Computed values

We ran DFT-r2SCAN on CrPt2Cu [P4/mmm] and found that its K_0 is 207 GPa.
We ran DFT-r2SCAN on Ca2RhO4 [Pbam] and found that its closest Rh–O contact distance is 1.99 Å and its closest Ca–O contact distance is 2.29 Å.